{"formula": "orthorhombic CsUAgSe3", "sg": "No. 63", "xc": "HSE06", "remark": "doubtful", "computed band gap Eg [eV]": 1.9}
{"formula": "monoclinic BaPt2AsSb (010)", "sg": "No. 11", "case": "4.6 Å film", "xc": "HSE06", "computed band gap Eg [eV]": 0.0}